{"formula": "Zn2SiO4 glass", "case": "reaction Zn-O + NH3 → Zn-NH2 + H-O of one molecule with one Zn-O bond, at one 3.35 Å bond picked for a low transition state, with the attacked Zn bonded to 3 O, and the leaving O to 1 Si and 2 Zn at angles of 65°, 113° and 139° to the bond, before the molecule comes", "xc": "r2SCAN+rVV10", "remark": "a learned potential made the glass", "Bader effective charge of the Zn being attacked [e]": 1.32, "atoms-in-molecules (AIM) net charge of the leaving oxygen [e]": -1.47}